First-principles data

* NH₂NH* on Ru(0001): rev-vdW-DF2 net adsorbate charge (Bader partitioning of the electron density) -0.27 e, adsorbate-induced work function change, one adsorbate per 1.02 nm² -1.00 eV, highest harmonic vibrational frequency of the adsorbate 3354 cm^-1
* SiH₂ on TiN(111) with surface NH groups at full coverage in the next nitrogen lattice positions, adsorbed without dissociation, 1.08/nm²: r²SCAN+rVV10 (remark: an idealized termination) Bader net charge on the adsorbed molecule or its fragments 1.56 e, adsorbate-induced work function change 0.17 eV
* WO₂(C₂H₅)Cl* on W(110): rev-vdW-DF2 (remark: some starts fell apart, so it may be short-lived) net adsorbate charge (Bader partitioning of the electron density) -1.39 e, adsorbate-induced work function change, one adsorbate per 1.14 nm² -0.10 eV, highest harmonic vibrational frequency of the adsorbate 2998 cm^-1
* CCH₂CH₂C adsorbed on Ir(111) with an O precoverage of 5.8 nm⁻², A = 1.03 nm²: rev-vdW-DF2 net adsorbate charge (Bader partitioning of the electron density) -0.38 e, change in work function due to adsorption -0.85 eV, highest harmonic vibrational frequency of the adsorbate 2988 cm^-1
* RhCl₂ adsorbed on Rh(211) with an Cl precoverage of 3.7 nm⁻², A = 1.07 nm²: rev-vdW-DF2 net adsorbate charge (Bader partitioning of the electron density) -0.43 e, change in work function due to adsorption 0.02 eV, highest harmonic vibrational frequency of the adsorbate 284 cm^-1
* CF₃ adsorbate on a substrate-free MoS₂ monolayer, adsorbed without dissociation, 0.72/nm²: r²SCAN+rVV10 Bader net charge on the adsorbed molecule or its fragments -0.02 e, adsorption-induced change in vacuum level, ΔE_vac 0.05 eV, absolute value of the Hirshfeld magnetic moment on the adsorbate 0.89 Bohr magnetons
* Zr(NMe2)4 adsorbed on bare Si0.5Ge0.5(100), with buckled dimers (p(2×2)), adsorbed without dissociation, 0.82/nm²: r²SCAN+rVV10 (remark: one random arrangement of the alloy) Bader net charge on the adsorbed molecule or its fragments -0.37 e, adsorption-induced change in vacuum level, ΔE_vac -1.35 eV
* Ta(NMe2)5 adsorbed on Si(110), with one H on each top Si atom, coverage 0.80 per nm², intact: r²SCAN+rVV10 Bader net charge on the adsorbed molecule or its fragments -0.01 e, adsorption-induced change in vacuum level, ΔE_vac -0.36 eV
* SiFI₂(ads) on Si-terminated MoSi₂(112), tetragonal phase: rev-vdW-DF2 net adsorbate charge (Bader partitioning of the electron density) -0.34 e, adsorbate-induced work function change, one adsorbate per 1.24 nm² -0.08 eV, highest harmonic vibrational frequency of the adsorbate 789 cm^-1
* Si2H6 adsorbed on bare amorphous InGaZnO4, coverage 0.86 per nm², intact: r²SCAN+rVV10 (remark: one small patch, and a learned potential made the glass; at best metastable, as a reacted form is lower in r2SCAN+rVV10; some Bader basins are ill defined) Bader net charge on the adsorbed molecule or its fragments 0.04 e
* Ta(CH₂)/TaSi₂(101̄2) (Si-terminated): rev-vdW-DF2 net adsorbate charge (Bader partitioning of the electron density) -0.08 e, adsorbate-induced work function change, one adsorbate per 1.53 nm² -0.28 eV, highest harmonic vibrational frequency of the adsorbate 2997 cm^-1
* NH2NH adsorbed on Mo(321): rev-vdW-DF2 net adsorbate charge (Bader partitioning of the electron density) -0.52 e, adsorbate-induced work function change, one adsorbate per 1.11 nm² -0.67 eV, highest harmonic vibrational frequency of the adsorbate 3343 cm^-1